As2SSeI2 [#31]; LDA (remark: doubtful: it includes the strain energy of another functional's geometry); heat of formation -0.4 eV/atom
molybdenum disulphide, two-dimensional crystal, two layers, parallel, S over a hollow; PBE+D3(BJ) (remark: doubtful); valence band maximum below the vacuum level 5.4 eV